Within LDA, a (010)-oriented VCr2 surface [Cmcm] (18.2 Å thick film) is found to have an electronic DOS in a window of about ±0.2 eV centered on the Fermi energy of 0.704 states/eV per atom.
Within GGA-PBEsol, a (110) thin film of Ba2ZnIn (thickness t ≈ 14 Å) is found to have an electronic DOS in a window of about ±0.2 eV centered on the Fermi energy of 0.886 states/eV per atom.
Within BEEF-vdW, the (110) surface of Mg2Zn3Ga4 [Fmmm] (4.4 Å film) (remark: doubtful: the cells may differ in a second way, such as a distortion that only some of them made, so their differences needn't come from the stated change) is found to have an electronic DOS in a window of about ±0.2 eV centered on the Fermi energy of 0.288 states/eV per atom.
a (100)-oriented CaY2As2 surface [P4/mbm] (3.9 Å thick film) was studied in v2-sregTM, where its electronic DOS in a window of about ±0.2 eV centered on the Fermi energy equals 1.468 states/eV per atom.
Within HSE, a (101)-oriented AgSn4 surface [P4/nbm] (6.6 Å thick film) (remark: doubtful) is found to have an electronic DOS in a window of about ±0.2 eV centered on the Fermi energy of 0.265 states/eV per atom.
Within HISS, the (001) surface of BaAuGa [P213] (13.8 Å film) is found to have an electronic DOS in a window of about ±0.2 eV centered on the Fermi energy of 0.302 states/eV per atom.
The (110) surface of Ca2YAg [P4mm] (7.7 Å film) was studied in r2SCAN+SOC (remark: doubtful), where its electronic DOS in a window of about ±0.2 eV centered on the Fermi energy equals 1.078 states/eV per atom.
a (010)-oriented V5Mn6Ge surface [Cmmm] (6.0 Å thick film) was studied in r²SCAN (remark: doubtful), where its electronic DOS in a window of about ±0.2 eV centered on the Fermi energy equals 0.757 states/eV per atom, its spin polarisation of the electronic states near the Fermi level equals -28.52 % and its largest local magnetic moment (spin contribution) equals 3.517 Bohr magnetons.
Within mTASK, a (001)-oriented D0a NbNi3 surface (13.5 Å thick film) (remark: doubtful: the run may have ended in a false, metastable or unconverged electronic or spin state) is found to have an electronic DOS in a window of about ±0.2 eV centered on the Fermi energy of 0.586 states/eV per atom.
Within r2SCAN+rVV10, a (110)-oriented MgTiCuIn surface [P4mm] (8.5 Å thick film) is found to have an electronic DOS in a window of about ±0.2 eV centered on the Fermi energy of 0.916 states/eV per atom.
Within GGA-PBEsol, a (110)-oriented HfTiCu surface [P4/nmm] (10.8 Å thick film) is found to have an electronic DOS in a window of about ±0.2 eV centered on the Fermi energy of 1.085 states/eV per atom.
Y3PSb2 [I4/mmm] was studied in r²SCAN, where its electronic DOS in a window of about ±0.2 eV centered on the Fermi energy equals 0.100 states/eV per atom.
a (010)-oriented FrCuAs surface [C2/m] (6.2 Å thick film) was studied in GGA-PBEsol, where its electronic DOS in a window of about ±0.2 eV centered on the Fermi energy equals 0.610 states/eV per atom.
Within HSE, CaLaInGa [F-43m] is found to have an electronic DOS in a window of about ±0.2 eV centered on the Fermi energy of 0.556 states/eV per atom and an avg. Fermi velocity v_F of 6.584 10⁵ m/s.
a (001)-oriented BaPd8P2 surface [C2/m] (15.0 Å thick film) was studied in HSE, where its electronic DOS in a window of about ±0.2 eV centered on the Fermi energy equals 0.265 states/eV per atom.
La3Pd2Sn4 [C2/m] was studied in SOGGA, where its electronic DOS in a window of about ±0.2 eV centered on the Fermi energy equals 0.570 states/eV per atom.